First-principles data

| Formula | Space group | Functional | Remark | Relative total energy (Ia-3 phase taken as zero) [meV/atom] |
|---|---|---|---|---|
| Y2O3 | R-3c | TPSS | doubtful: it includes the strain energy of another functional's geometry | 47.19 |